First-principles data

| Crystal | Symmetry | System | Theory | Remark | Activation energy for net-transport (not tracer) diffusion of Cu along the a axis at 300 °C [eV] | log₁₀ of the a-axis Cu diffusivity for net mass transport (not the tracer diffusivity) in cm²/s at 100 °C | log₁₀ of the a-axis Cu diffusivity for net mass transport (not the tracer diffusivity) in cm²/s at 300 °C | log₁₀ of the a-axis Cu diffusivity for net mass transport (not the tracer diffusivity) in cm²/s at 400 °C |
|---|---|---|---|---|---|---|---|---|
| CuAl | C2/m, No. 12 | 0.2 at.% excess Cu, cell with β = 125° | PBEsol + transition-state theory with r2SCAN vibrations | the same calculation in r2SCAN missed its lab check on diffusion in compounds; leaves out a mechanism that could be faster; a lower path may exist | 1.89 | -25.5 | -16.5 | -14.0 |